DFT results

## D019 WIr3
r²SCAN+SOC results
density of electronic states g(E) within roughly 0.4 eV on either side of the Fermi level: 0.552 states/eV per atom

## tetragonal Mn7PdN2 (P4/mmm)
r2SCAN results
density of electronic states g(E) within roughly 0.4 eV on either side of the Fermi level: 0.783 states/eV per atom
spin polarisation in the vicinity of the Fermi level: 28.47 %
highest spin magnetic moment among all atomic sites: 3.477 μB